Calculated properties

| formula | space group | system | theory | remark | result |
|---|---|---|---|---|---|
| 3C-SiC | F-43m | B on C's site, 3C polytype, charge +1, spin 1, about C3v symmetry, nucleus: C with 4 Si at 1.88 to 1.89 Å, 6.16 Å from the atom with the most spin, mean of 6 alike | PBEsol on HSE06 geometries | the ground state is unsure | carbon-13 contact hyperfine coupling 1.06 MHz; anisotropic ¹³C HFC A_aniso (A∥ = A_iso + 2A_aniso) 1.11 MHz; net spin within the atom's Voronoi cell 0.020 electrons |
| carbon | Fd-3m, #227 | hydrogen-vacancy pair (H_i–V_C), charge 0, spin 3/2, about C3v symmetry, nucleus: C with 4 C at 1.54 Å, 2.52 Å from the atom with the most spin, mean of 3 alike, the higher in isotropic coupling's size of 2 such | r²SCAN on HSE06 geometries | a state with opposed spins is lower; not HSE06's ground state; in a test radical the isotropic part was over 25% off the all-electron value | carbon-13 contact hyperfine coupling 4.50 MHz; anisotropic ¹³C HFC A_aniso (A∥ = A_iso + 2A_aniso) -0.43 MHz |